Task: estimate the r2SCAN result for a Zn atom (bonded to 5 O; to 4 O without the defect; 2.74 Å from the defect) at interstitial H (charge -1; as a hydroxyl; nearest metals Ga at 2.5 Å, Zn at 2.7 Å, In at 3.0 Å, In at 3.2 Å and Zn at 3.6 Å) in amorphous form of InGaZnO4 (remark: such values missed their lab check; a learned potential made the glass; metals trap two of the electrons, and in HSE06 such forms are almost never as stable as charge +1; includes a lasting rearrangement of the glass).
Answer: QCC C_Q for Zn-67 20.1 MHz and asymmetry parameter of the nuclear quadrupole interaction 0.43

Q: What does a collision-limit estimate on CCSD(T)//PBE0-D3(BJ) give for the gas-phase reaction PMe3 → PMe2 + Me (remark: not checked against measurements)?
A: The log10 k∞ (s⁻¹), upper bound, 200 °C is -14.6, the log10 k∞ (s⁻¹), upper bound, 300 °C is -8.8 and the log10 k∞ (s⁻¹), upper bound, 400 °C is -4.7.

Q: What does HSE06 give for interstitial H near the interface of amorphous SiO2 on amorphous InGaZnO4 (model 2) (0.8 Å into the amorphous InGaZnO4 from interface 2, bonded to 1 O at charge +1, bonded to 1 Ga + 1 In at charge -1, Fermi level at the VBM of amorphous InGaZnO4, against H2 molecules) (remark: one site in one model; its depth differs with its charge; not checked against measurements)?
A: The defect formation energy in charge state -1 is 3.62 eV.

Q: What does transition-state theory on optB88-vdW//r2SCAN+rVV10 give for the reaction Ru(C6H6)(chd) → C12H13Ru* + H* (by C-H scission; Ru(C6H6)(chd) = (benzene)(1,3-cyclohexadiene)ruthenium) at a full inhibitor layer of acetylacetone (enol) (bound by Hacac → C5H7O2* + ½ H2; 2.5 per nm²) on bare Ru(0001) (1.57 nm² cell, gas at 10 Pa) (remark: not checked against measurements; an unconfirmed saddle; assumes that the H is carried off; the inhibitors move aside, over an unknown barrier; with estimated vibrations)?
A: The log10 of the site-normalised net rate (s⁻¹) at 150 °C, parallel reactions not considered is -0.7, the log10 of the site-normalised net rate (s⁻¹) at 250 °C, parallel reactions not considered is -0.8 and the log10 of the site-normalised net rate (s⁻¹) at 350 °C, parallel reactions not considered is -0.8.